Formula & Symmetry & Case & Method & Calculated band gap [eV] \\
\hline
Re2Sn2S3Te5 & P3m1 & - & r2SCAN+rVV10 & 0.00 \\
Ga2Al4IrCe & P4/mmm & - & HSE06 & 0.00 \\
GaFeMnV & P-43m & - & LDA & 0.00 \\
Ta5C3P2 & R-3m & - & HSE12s & 0.00 \\
CS2 & Pbcn & - & DD-r2SCANH+SOC & 5.70 \\
C3H5N9 & P-1 & - & HISS & 5.18 \\
HgZnMg2Se4 & Cm & +1% [100] uniaxial strain & HSE06 & 1.94 \\
ZnBeSe2 & Cm & - & r²SCAN & 3.01 \\
Al3Mo4 & Fmmm & - & HSE06 & 0.00 \\
Co4IrZr & F-43m & +1.5% [001] uniaxial strain & HSE06 & 0.00 \\
MAX-phase GaTi2C & - & -2.4% [0001] uniaxial strain & PBEsol+DMFT & 0.00 \\
Al3InSb3As & P3m1 & (11-20) plane strained biaxially by +2% & r²SCAN & 0.00 \\
Pt7In & Fm-3m & - & N12-SX & 0.00 \\
Sn2AlCo2 & P-3m1 & under biaxial strain of +2% in the (10-10) plane, other dimensions fixed & BLYP & 0.00 \\
ZnSnSeTe & Cc & - & r2SCAN0 & 1.35 \\
SnReTeS2Se & Cm & - & r²SCAN & 0.00 \\